Simulation summary

Q: What does r²SCAN give for Rh2Pt7B in R3m?
A: The largest atomic moment is 0.21 μB, the magnetisation is 0.11 T, the size of the spin polarisation at Fermi level is 9 % and the lead of parallel spins over the best other order is 0.0 meV per magnetic atom.

Task: estimate the r²SCAN result for YMnIn in Pnma.
Answer: largest atomic moment 4.13 μB, magnetisation 0.00 T, size of the spin polarisation at Fermi level 0.0 % and lead of parallel spins over the best other order -27 meV per magnetic atom

Task: estimate the r²SCAN result for Na2MnSnS4 in P2/m.
Answer: largest atomic moment 4.38 μB, magnetisation 0.00 T, size of the spin polarisation at Fermi level 0.0 % and lead of parallel spins over the best other order -6 meV per magnetic atom

Q: What does r2SCAN+U give for BeMn2O4 in P21/c?
A: The largest atomic moment is 3.40 μB, the magnetisation is 0.00 T and the lead of parallel spins over the best other order is -11 meV per magnetic atom.

Q: What does r²SCAN give for Mn2Sb2Te5 in P6_3/mmc?
A: The largest atomic moment is 4.42 μB, the magnetisation is 0.00 T and the lead of parallel spins over the best other order is -57 meV per magnetic atom.

Task: estimate the PBE+U result for Sr2FeOsO6 in P-1.
Answer: largest atomic moment 3.79 μB, magnetisation 0.00 T and lead of parallel spins over the best other order -10 meV per magnetic atom

Task: estimate the r2SCAN+U result for BaYCo4O7 (Y-114) in Cm.
Answer: largest atomic moment 2.78 μB, magnetisation 0.07 T and lead of parallel spins over the best other order -66 meV per magnetic atom
Experiment gives BaYCo4O7 (orthorhombic Pbn2_1, Pna21) an ordered moment of 3.29 μB (for Co, 2 K, Co in triangular layers, neutron diffraction).

Q: What does r²SCAN give for YMnFeO4 in P21/m?
A: The largest atomic moment is 3.84 μB, the magnetisation is 0.00 T and the lead of parallel spins over the best other order is -183.9 meV per magnetic atom.

Q: What does GGA-PBE give for Sr3La6Co2N9 in I4/mmm?
A: The largest atomic moment is 1.36 μB, the magnetisation is 0.00 T, the size of the spin polarisation at Fermi level is 0.0 % and the lead of parallel spins over the best other order is -101 meV per magnetic atom.

Q: What does r²SCAN give for CeLuO3 in Pnma (remark: the magnetic order is undecided)?
A: The largest atomic moment is 0.94 μB, the magnetisation is 0.16 T and the lead of parallel spins over the best other order is -9 meV per magnetic atom.

Task: estimate the r²SCAN result for MgV2O5 in Cmcm.
Answer: largest atomic moment 0.69 μB, magnetisation 0.00 T and lead of parallel spins over the best other order -5 meV per magnetic atom

Task: estimate the HSE result for NaRuIrO6 in P312.
Answer: largest atomic moment 1.47 μB and magnetisation 0.00 T

Q: What does r²SCAN give for YMnGa in P6_3/mmc?
A: The largest atomic moment is 4.01 μB, the magnetisation is 0.00 T, the size of the spin polarisation at Fermi level is 0.0 % and the lead of parallel spins over the best other order is -41 meV per magnetic atom.

Task: estimate the r²SCAN result for Cu2Mn2OSe2 in I4/mmm.
Answer: largest atomic moment 3.83 μB, magnetisation 0.00 T and lead of parallel spins over the best other order -200.3 meV per magnetic atom

Task: estimate the r2SCAN+rVV10 result for Ba3TaS5 in P6_3/mcm (remark: the magnetic order is undecided).
Answer: largest atomic moment 0.57 μB, magnetisation 0.00 T, size of the spin polarisation at Fermi level 0.0 % and lead of parallel spins over the best other order 0.0 meV per magnetic atom

Task: estimate the GGA-PBEsol result for Li4YbAs2 in R-3m (remark: the magnetic order is undecided).
Answer: largest atomic moment 0.09 μB, magnetisation 0.01 T, size of the spin polarisation at Fermi level 58 % and lead of parallel spins over the best other order 0.0 meV per magnetic atom